Computed values

| Crystal | Space group | System | Method | Remark | Result |
|---|---|---|---|---|---|
| Ti2GeO | R3m, No. 160 | - | WC | - | density of states within about 0.2 eV of the Fermi energy 0.626 states/eV per atom; average Fermi velocity 2.662 10⁵ m/s |
| InGa5BAs7 | R3m, No. 160 | -1.5% uniaxial strain along [0001] | HISS | - | theoretical lowest direct band-gap energy E_dir 0.427 eV; energy difference ΔE with respect to the unstrained lattice 2.694 meV per atom; uniaxial stress σ (positive in tension) -2.613 GPa |
| K2NaH2F | Cm, No. 8 | +2.4% biaxial strain in the (001) plane | DD-RSH-CAM | - | theoretical lowest direct band-gap energy E_dir 6.635 eV |
| Sr2PtCoSi2 | P-4m2, No. 115 | - | r²SCAN | - | cell volume per atom 24 A^3/atom |
| GaAl3InBAs6 | Cm | - | PET-OMat-S+D3(BJ) (machine-learned potential) | - | formation energy -0.2 eV per atom |
| TiSn | I4/mmm, No. 139 | - | r²SCAN | - | ρ_0λ within the basal plane 9.336 10⁻¹⁶ Ω m²; ρλ product along [001] 47.85 10⁻¹⁶ Ω m² |
| HfZr2C3 | P3m1 | - | AM05 | - | theoretical band-gap energy 0.4 eV |
| Ga3AsSb2 | P3m1, No. 156 | at 2 GPa | r2SCAN+SOC | - | theoretical band-gap energy 0.0 eV |
| Ti2ZrMo2 | R-3m, No. 166 | - | PBEsol | - | formation energy -0.1 eV per atom |
| Zr2PdAu | Fm-3m, No. 225 | - | PET-OMat-S (machine-learned potential) | - | formation energy -0.5 eV per atom |
| TaPtGa | P63/mmc, No. 194 | - | HSE06 | - | cell volume per atom 16 A^3/atom |
| Zr6ScGa2O3 | C2/m | - | BEEF-vdW | - | density of states within about 0.4 eV of the Fermi energy 0.753 states/eV per atom |
| Au3AgCu2 | P4/mmm, No. 123 | - | AM05 | - | density of states within about 0.2 eV of the Fermi energy 0.286 states/eV per atom |
| Ag2SrCdCl6 | R3, No. 146 | - | HSE06 | - | frequency of the lowest Γ-point optical mode (negative values denote imaginary frequencies) 35.70 cm⁻¹ |
| Zr2CrMnFe2 | C2/m, No. 12 | - | PBEsol | - | cell volume per atom 14 A^3/atom |
| CaBi2O6 | P-31m, No. 162 | +0.5% biaxial strain in the (0001) plane | BLYP+D3(BJ) | doubtful: it relaxed to a cell whose proportions differ from the given one's by over 8% | energy difference ΔE with respect to the unstrained lattice 0.447 meV per atom; ⟨σ_∥⟩ (tension positive) 0.911 GPa |